Within DFT (r2SCAN), the (10-10) surface of UHg2 in P6/mmm (4.4 Å film) is found to have a density of states within about 0.2 eV of the Fermi level of 1.168 states/eV per atom, a spin polarisation near the Fermi level of 11.04 % and a largest spin moment on one atom of 3.377 μB.

The (10-10) face of Ca2Pd6Ge3 in P-62m (12.6 Å slab) was studied in SOGGA, where its work function equals 3.6 eV.

Within hybrid DFT (HSE06), the neutral hydrogen interstitial (H_i) in BaPbZr2O6 in Cm (30-atom cell, chemical potentials of the pure elements) (remark: doubtful: it includes the strain energy of another functional's geometry) is found to have a formation energy of 1.7 eV.

Pd8Zn2As in Immm was studied in PET-OMat-S (machine-learned potential), where its volume equals 16 Å³ per atom.

The (11-20) face of KLiRhF6 in P312 (7.8 Å slab) was studied in DFT (r2SCAN), where its largest spin moment on one atom equals 0.611 μB.

Nitrogen-site oxygen (O_N) (site 3 of 4) in Hf5Zr2C3N4 in Cm (1 out of 12) was studied in TM (remark: doubtful: it includes the strain energy of another functional's geometry), where its substitution energy equals -1.6 eV.

Within DFT (r2SCAN), Na2LiCa6N3Se3 in C2/m is found to have a calculated band gap of 1.1 eV.

The (11-20) face of Cs3Rb2CuSb2 in R-3m (12.5 Å slab) was studied in DFT-PBEsol, where its electron affinity equals 1.8 eV.

TiIrCoSi in F-43m was studied in hybrid DFT (HSE06) (remark: not the ground state), where its largest spin moment on one atom equals 1.807 μB.

The (100) face of NbW3Mo6 in P21/m (14.9 Å slab) was studied in hybrid DFT (HSE06), where its work function equals 3.4 eV.

Chromium-site zinc (Zn_Cr) (site 1 of 2) in MnCr2TiSe6 in R3 (1 out of 6) was studied in PET-OMat-S (machine-learned potential), where its substitution energy equals 0.3 eV.

A neutral Au-on-Pd antisite in PdAuBi6 in R-3 (32-atom cell) was studied in r2SCAN+SOC, where its density of states within about 0.4 eV of the Fermi level equals 0.514 states/eV per atom.

AuAg2In in I-4m2 was studied in rVV10, where its density of states within about 0.2 eV of the Fermi level equals 0.293 states/eV per atom and its mean Fermi velocity equals 12.70 10⁵ m/s.

Zinc-site gallium (Ga_Zn) in Cu2ZnSnO4 in Pmm2 (1 out of 4) was studied in HSE12s, where its net spin moment of the cell equals 3.001 μB and its largest spin moment on one atom equals 0.789 μB.

Ag2Zn2TeO6 in C2/m was studied in r2SCAN+rVV10, where its hole mass (harmonic mean over directions) equals 1.651 m_e.

A neutral zinc antisite on the chromium site (Zn_Cr) in BaZnCr2O8 in R-3 (calculated in a cell of 36 atoms) was studied in DFT-PBEsol, where its net spin moment of the cell equals 4 μB and its largest spin moment on one atom equals 1.222 μB.